## lanthanum scandium oxide LaSc$_2$O$_4$ [Fd$\bar{3}$m]
r2SCAN results
CIE L*: 25
a* (CIELAB colour): -2
color parameter b*: -14
CIELAB chroma: 14

## La-Y-Rh-Ga compound LaYRh$_2$Ga$_2$ [P$\bar{3}$m1]
r2SCAN results
CIE L*: 78
a* (CIELAB colour): 1
color parameter b*: 2
CIELAB chroma: 2

## Ca-Ir-Zn compound Ca$_3$Ir$_2$Zn$_3$ [Cmcm]
r2SCAN results
CIE L*: 79
a* (CIELAB colour): 0.00
color parameter b*: 0.00
CIELAB chroma: 1

## Co2PdGa3 [P4/mmm]
r2SCAN results
CIE L*: 70
a* (CIELAB colour): 2
color parameter b*: 0.00
CIELAB chroma: 2

## PdAg4 [C2/m]
r2SCAN results
CIE L*: 81
a* (CIELAB colour): 4
color parameter b*: 1
CIELAB chroma: 4

## BaSrCu2 [P-6m2]
r²SCAN+rVV10 results
CIE L*: 81
a* (CIELAB colour): 4
color parameter b*: 15
CIELAB chroma: 16

## C1 Ca1 Sb1 Y2 [P4/mmm]
r2SCAN results
CIE L*: 61
a* (CIELAB colour): 3
color parameter b*: -4
CIELAB chroma: 5

## Ca-Rh-Au compound Ca$_4$RhAu$_3$ [R$\bar{3}$m]
r2SCAN results
CIE L*: 87
a* (CIELAB colour): -2
color parameter b*: 8
CIELAB chroma: 8

## Ir-Zn compound IrZn$_5$ [Cmmm]
r2SCAN results
CIE L*: 79
a* (CIELAB colour): 1
color parameter b*: 3
CIELAB chroma: 4

## MgCu2 [P63/mmc]
r2SCAN results
CIE L*: 90
a* (CIELAB colour): 0.00
color parameter b*: 7
CIELAB chroma: 7

## La-Rh-Pt-Sn compound La$_2$RhPt$_3$Sn$_4$ [P$\bar{4}$m2]
r2SCAN results
CIE L*: 76
a* (CIELAB colour): -4
color parameter b*: 11
CIELAB chroma: 12

## Ti-Ir-Ga compound Ti$_2$IrGa [F$\bar{4}$3m]
r2SCAN results
CIE L*: 79
a* (CIELAB colour): 1
color parameter b*: 1
CIELAB chroma: 1

## ruthenium aluminum silicide Ru$_2$AlSi [P4/mmm]
r2SCAN results
CIE L*: 62
a* (CIELAB colour): -5
color parameter b*: -11
CIELAB chroma: 12

## tantalum niobium phosphide TaNbP [Pnma]
r2SCAN results
CIE L*: 79
a* (CIELAB colour): 0.00
color parameter b*: 3
CIELAB chroma: 3

## LaPt2GaSi [P4/nmm]
r2SCAN results
CIE L*: 75
a* (CIELAB colour): 3
color parameter b*: 6
CIELAB chroma: 7

## scandium titanium germanide ScTiGe [I4/mmm]
r2SCAN results
CIE L*: 75
a* (CIELAB colour): -3
color parameter b*: 1
CIELAB chroma: 3

## AuZn5 [Cm]
r2SCAN results
CIE L*: 88
a* (CIELAB colour): 0.00
color parameter b*: -3
CIELAB chroma: 3

## Tl [Im-3m]
r2SCAN results
CIE L*: 89
a* (CIELAB colour): 0.00
color parameter b*: -3
CIELAB chroma: 3

## Sr-Zn-Ga compound Sr$_3$Zn$_3$Ga$_8$ [C2/m]
r2SCAN results
CIE L*: 84
a* (CIELAB colour): 1
color parameter b*: 4
CIELAB chroma: 4

## Sc-Hf-Pt compound Sc$_3$HfPt$_4$ [Pmmm]
r2SCAN results
CIE L*: 77
a* (CIELAB colour): -4
color parameter b*: 45
CIELAB chroma: 46

## Pd5CuAu4 [P4/mmm]
r2SCAN results
CIE L*: 81
a* (CIELAB colour): 1
color parameter b*: 6
CIELAB chroma: 6

## NiCoPdS4 [Imma]
r2SCAN results
CIE L*: 76
a* (CIELAB colour): -2
color parameter b*: 3
CIELAB chroma: 3

## Ca-Pd-Ga compound CaPd$_6$Ga$_{12}$ [R$\bar{3}$m]
r2SCAN results
CIE L*: 84
a* (CIELAB colour): 1
color parameter b*: -1
CIELAB chroma: 2

## Mg5ZnGa4 [P4/mmm]
r2SCAN results
CIE L*: 90
a* (CIELAB colour): 14
color parameter b*: 7
CIELAB chroma: 16